Calculated properties

Sr<sub>2</sub>PdSn<sub>6</sub> in Amm2, orthorhombic by DFT-r2SCAN => volume-normalized absorption cross section of a small nanosphere in water (400–700 nm) 22 μm²/μm³, volume-normalized absorption cross section of a small nanosphere in water (700–1350 nm) 4.5 μm²/μm³
MgHgSi2As4 in I-4 by DFT-r2SCAN => stiffness coefficient c<sub>11</sub> 102 GPa, stiffness coefficient c<sub>12</sub> 49.6 GPa, stiffness coefficient c<sub>13</sub> 53.6 GPa, stiffness coefficient c<sub>33</sub> 86.4 GPa, stiffness coefficient c<sub>44</sub> 45.9 GPa, stiffness coefficient c<sub>66</sub> 42.2 GPa
Fe<sub>4</sub>Rh<sub>4</sub>Pd<sub>5</sub> in I4/m, tetragonal by DFT-r2SCAN => average QTAIM atomic volume of Fe 10.5 Å³, average QTAIM atomic volume of Rh 15.7 Å³, average QTAIM atomic volume of Pd 15.4 Å³
RbTlTiO<sub>3</sub> in Cmcm, orthorhombic by DFT-r2SCAN => electron band mass 2.10 m₀
Ni<sub>4</sub>Cu<sub>2</sub>Si<sub>7</sub> in C2/m, monoclinic by DFT-r2SCAN => number of 3d electrons per nickel atom in filled states 8.9, mean energy of the filled nickel 3d states measured from the Fermi level -3.40 eV, number of 3d electrons per copper atom in filled states 9.7, mean energy of the filled copper 3d states measured from the Fermi level -3.38 eV, number of 3p electrons per silicon atom in filled states 2.9, mean energy of the filled silicon 3p states measured from the Fermi level -4.67 eV
BiSc<sub>2</sub>O<sub>2</sub> in I4/mmm, tetragonal by DFT-r2SCAN => intraband plasma frequency 5.13 eV, root-mean-square Fermi velocity 12.6 ×10⁵ m/s, ρλ 23.5 ×10⁻¹⁶ Ω m², lowest plasma frequency ω<sub>p</sub> 0.41 eV, largest principal plasma frequency 6.28 eV, ρλ product along the best axis 15.7 ×10⁻¹⁶ Ω m²
YRh<sub>4</sub>B<sub>4</sub> in P4<sub>2</sub>/nmc, tetragonal by DFT-r2SCAN => lightness in the CIE L*a*b* color space 77, CIE a* 3, CIELAB b* -2, C* value in CIELAB color space 3
RhPtP in Pcca, orthorhombic by DFT-r2SCAN => interband ε<sub>2</sub> averaged over 800–2500 nm 25
BiAl2SbO8 in Cmmm by r²SCAN shifted to the HSE06 gap => index of refraction for a-polarized light (589 nm) 2.26, refractive index for 589 nm light polarised parallel to the b-axis 2.02, refractive index n<sub>c</sub> at 589 nm 2.08
La<sub>2</sub>Pd<sub>6</sub>Al in P-3m1, trigonal by DFT-r2SCAN => modulus of rigidity 39.2 GPa, modulus of elasticity 106 GPa, Poisson's ratio (μ) 0.35, density 9.16 g/cm^3, inverse volume compressibility 115 GPa, universal anisotropy 0.56
MnAl2 in Cmcm by DFT-r2SCAN => K<sub>0</sub> 101 GPa
1T-palladium ditelluride by r²SCAN+rVV10 => lightness in the CIE L*a*b* color space 91, CIE a* -1, CIELAB b* 3, C* value in CIELAB color space 3
Ba2WO5 in Pnma by DFT-r2SCAN => electric field gradient V<sub>zz</sub> at W -22.0 ×10²¹ V/m², quadrupole asymmetry parameter for tungsten 0.44
Sr<sub>3</sub>PdAu<sub>2</sub> in Cmmm, orthorhombic by DFT-r2SCAN => D(E<sub>F</sub>) with spin-orbit interaction 0.52 per eV per atom
PdAg<sub>4</sub>Au<sub>2</sub> in Cmmm, orthorhombic by DFT-r2SCAN => E<sub>f</sub> -0.01 eV per atom
HfNi<sub>5</sub>Pt<sub>6</sub> in Cmmm, orthorhombic by DFT-r2SCAN => average QTAIM atomic volume of Hf 11.1 Å³, average QTAIM atomic volume of Ni 10.4 Å³, average QTAIM atomic volume of Pt 17.1 Å³
Cs<sub>2</sub>Rb<sub>2</sub>PuO<sub>6</sub> in C2/m, monoclinic by DFT-r2SCAN => volume 23.3 Å³/atom
Ba<sub>6</sub>Te<sub>3</sub>SI<sub>2</sub> in C2/m, monoclinic by r²SCAN+rVV10 => ⟨q<sub>Bader</sub>⟩(Ba) 1.32 e, ⟨q<sub>Bader</sub>⟩(Te) -1.49 e, ⟨q<sub>Bader</sub>⟩(S) -1.57 e, ⟨q<sub>Bader</sub>⟩(I) -0.92 e
WMo<sub>2</sub>Te<sub>2</sub>Se<sub>4</sub> in P3m1, trigonal by r²SCAN+rVV10 => density 7.64 g/cm^3
Y<sub>5</sub>PS<sub>4</sub> in I4/m, tetragonal by DFT-r2SCAN => real dielectric function ε<sub>1</sub>(633 nm) -4.5, imaginary part of the relative permittivity at 633 nm 1.5
Cs<sub>2</sub>NaBAs<sub>2</sub> in C2/m, monoclinic by r²SCAN+rVV10 => DOS-weighted average of E − E<sub>VBM</sub> over occupied As 4p states -1.55 eV
BaZnCr<sub>2</sub>O<sub>8</sub> in R-3, rhombohedral by DFT-r2SCAN => ab-plane hole mass 2.9 m₀
TlAgBe2F6 in C2/c by DFT-r2SCAN => electron band mass 1.00 m₀
Cu<sub>15</sub>Zn<sub>4</sub>Si in P4/mmm, tetragonal by DFT-r2SCAN => volume 11.8 Å³/atom